DFT results

Compound, Case, Theory, Remark, Result
a Si dangling bond (backed by three Si) near the interface of SiO2 on Si(001) (model 3), "0.8 Å into the Si from interface 2, total charge 0, reaction: Si• + HCl → Si-Cl + H", HSE, "one path at one site in one model; the released atom ends up bonded, not free; may include a change elsewhere in the stack; not checked against measurements", "transition-state energy relative to the isolated neutral dangling bond and gas-phase HCl 1.61 eV; EFS − E(DB⁰) − E(HCl, gas) 0.50 eV"
a Si dangling bond (backed by three Si) near the interface of HfSiO4 on Si(001), "0.6 Å into the Si from interface 1, the upper (001) face of Si against HfSiO4, total charge 0, reaction: among the atoms of Si• + HCl, a step that breaks Cl-H and forms Si-H", HSE, one path at one site in one model; a more direct path may be much lower; not checked against measurements, transition-state energy relative to the isolated neutral dangling bond and gas-phase HCl 0.90 eV